First-principles data

Compound & Space group & Case & Functional & Remark & Defect formation enthalpy ΔH_f [eV] \\
\hline
ordered ScSe₀.₈S₀.₂ & #71 & neutral missing selenium atom (site 2 of 2), 30-site supercell, all Δμ = 0 relative to the elemental phases & DFT-PBEsol & - & 3.58 \\
intermetallic Au₂Zn₂Al & #13 & neutral aluminum-on-zinc antisite defect (12-fold site), 30-site supercell, all Δμ = 0 relative to the elemental phases & PET-MAD-S 1.6 (machine-learned potential) & doubtful & -0.32 \\
strontium gallium oxide (SrGa₂O₄) & #122 & neutral native strontium interstitial, 28-site supercell, all Δμ = 0 relative to the elemental phases & r2SCAN+D3(BJ) & - & 2.35 \\
Rb₂GeAs₂ & #72 & neutral missing rubidium atom, 30-site supercell, all Δμ = 0 relative to the elemental phases & DFT-PBEsol & - & 1.90 \\
W3MoSeTe7 & P3m1 & neutral Se-on-W antisite (site 1 of 3), 36-atom cell, from the pure elements & SevenNet-l3i5 (machine-learned potential) & doubtful: it includes the strain energy of another functional's geometry & 2.47 \\
V3O7 & Pmmn & neutral Li interstitial, 40-atom cell, V-rich & BEEF-vdW & doubtful: it includes the strain energy of another functional's geometry & -2.72 \\
ordered In₀.₅Al₀.₅As₀.₅Sb₀.₅ & #160 & neutral missing aluminum atom, 28-site supercell, all Δμ = 0 relative to the elemental phases & optB88-vdW & doubtful: it includes the strain energy of another functional's geometry & 2.70 \\
Cs2LiPO4 & Cmc21 & neutral Cs vacancy (7-fold site), 32-atom cell, from the pure elements & SevenNet-l3i5+D3(BJ) (machine-learned potential) & - & 3.70 \\
Sc₃SiS₂ & #71 & neutral silicon-on-sulfur antisite defect, 30-site supercell, all Δμ = 0 relative to the elemental phases & SOGGA & doubtful: it includes the strain energy of another functional's geometry & 2.72 \\
Ta2Ru3IrAl2 & P4mm & neutral Ta vacancy (8-fold site), 32-atom cell, from the pure elements & DFT-PBEsol & - & 3.32 \\
Ba2HfSe4 & P21/m & neutral Hf vacancy, 28-atom cell, from the pure elements & PET-OMat-S (machine-learned potential) & - & 5.29 \\
calcium yttrium nickel arsenide (CaYNi₂As₂) & #194 & neutral calcium-on-arsenic antisite defect, 36-site supercell, all Δμ = 0 relative to the elemental phases & r2SCAN+rVV10 & - & 4.82 \\
Fe14ZnGe & Cmmm & neutral Fe vacancy (site 6 of 6), 32-atom cell, from the pure elements & DFT-r2SCAN & - & 1.78 \\
intermetallic Sc₃Cu₂Zn & #164 & neutral missing zinc atom, 36-site supercell, all Δμ = 0 relative to the elemental phases & DFT-r2SCAN & - & 1.44 \\
titanium niobium tungsten nitride (TiNbWN₃) & #156 & neutral missing nitrogen atom (next to 3 Nb and 3 Ti), 24-site supercell, all Δμ = 0 relative to the elemental phases & DFT-PBEsol & - & 4.57 \\
NbMo2Pt & P42/mmc & neutral Nb vacancy, 32-atom cell, from the pure elements & optPBE-vdW & doubtful: it includes the strain energy of another functional's geometry & 1.71 \\